Calculated properties

Formula  System  Method  Ionisation energy [eV]
(110) chalcopyrite BeGeN2 surface  BeGeN2-terminated, with BeGeN2 beneath, from the bulk band edges  r2SCAN  6.56